1. ordered MoSe1.5S0.5 (P3m1, trigonal), Nb_Mo, Wyck. 1a, frac. coords. 0 0 0, most defect-favoring growth limit: r2SCAN+rVV10 with HSE06 band edges formation energy at the VBM for charge state 0 0.19 eV, formation energy at the VBM for charge state -1 0.28 eV
2. beta-silver bismuth selenide, Bi_Se, at the chemical potential limit most favorable to the defect: r2SCAN with HSE06 band edges formation energy at the VBM for charge state 0 1.93 eV, formation energy at the VBM for charge state -1 1.93 eV
3. ordered CdSiAs0.5P1.5 (C2, monoclinic), V_Cd, at the chemical potential limit most favorable to the defect: r2SCAN with HSE06 band edges formation energy at the VBM for charge state +2 2.55 eV, formation energy at the VBM for charge state +1 3.28 eV, formation energy at the VBM for charge state -1 3.17 eV, formation energy at the VBM for charge state -2 3.53 eV
4. BaMgTe2 (Pnma, orthorhombic), N_Te, Wyckoff 4c, x = 0.13, y = 0.25, z = 0.75, in the chemical potential limit that most favors the defect: r2SCAN+rVV10 with HSE06 band edges formation energy at the VBM for charge state +1 2.66 eV, formation energy at the VBM for charge state 0 2.79 eV, formation energy at the VBM for charge state -1 3.21 eV
5. CaO6Y2Zr (R3, rhombohedral), V_Zr, at the chemical potential limit most favorable to the defect: r2SCAN with HSE06 band edges formation energy at the VBM for charge state +4 3.18 eV, formation energy at the VBM for charge state +3 3.58 eV, formation energy at the VBM for charge state +2 4.77 eV, formation energy at the VBM for charge state 0 7.31 eV, formation energy at the VBM for charge state -1 8.87 eV, formation energy at the VBM for charge state -2 10.68 eV
6. DySe2Tl (R-3m, rhombohedral), Tl_Se, at the chemical potential limit most favorable to the defect: r2SCAN+rVV10 with HSE06 band edges (remark: further charges may be stable) formation energy at the VBM for charge state +3 1.71 eV, formation energy at the VBM for charge state +2 1.85 eV, formation energy at the VBM for charge state +1 2.15 eV, formation energy at the VBM for charge state 0 2.61 eV, formation energy at the VBM for charge state -1 3.56 eV, formation energy at the VBM for charge state -2 4.60 eV
7. ordered Hg0.5Cd0.5Te0.5Se0.5 (R3m, rhombohedral), Te_Se, at the chemical potential limit most favorable to the defect: r2SCAN+rVV10 with HSE06 band edges (remark: Its formation energy is below zero at every Fermi level, so either the crystal takes up this defect in bulk, or a competing phase that would limit it isn't listed) formation energy at the VBM for charge state 0 -0.22 eV
8. high-temperature yttrium borohydride, Li_i, at the chemical potentials of the host's decomposition phases: r2SCAN with HSE06 band edges formation energy at the VBM for charge state +1 -2.81 eV, formation energy at the VBM for charge state 0 2.46 eV, formation energy at the VBM for charge state -1 9.18 eV
9. In3GaO6 (Ia-3), N on O's site, in the growth that favours it most: r2SCAN with HSE06 band edges formation energy at the VBM for charge state +3 -0.96 eV, formation energy at the VBM for charge state +2 0.17 eV, formation energy at the VBM for charge state 0 2.85 eV, formation energy at the VBM for charge state -1 4.87 eV
10. Cu2HgSSiTe3 (Cm, monoclinic), P_Si, at the chemical potential limit most favorable to the defect: r2SCAN+rVV10 with HSE06 band edges formation energy at the VBM for charge state +1 1.02 eV, formation energy at the VBM for charge state 0 1.72 eV, formation energy at the VBM for charge state -1 2.53 eV, formation energy at the VBM for charge state -2 4.03 eV
11. Hf2N2Se (P6_3/mmc, hexagonal), V_Hf, at the chemical potential limit most favorable to the defect: r2SCAN with HSE06 band edges formation energy at the VBM for charge state +2 5.66 eV, formation energy at the VBM for charge state 0 6.38 eV, formation energy at the VBM for charge state -3 7.74 eV, formation energy at the VBM for charge state -4 8.36 eV
12. CdCu2S2SiTe2 (Fmm2, orthorhombic), In_Cd, at the chemical potential limit most favorable to the defect: r2SCAN with HSE06 band edges formation energy at the VBM for charge state +1 0.09 eV, formation energy at the VBM for charge state 0 0.83 eV, formation energy at the VBM for charge state -1 1.70 eV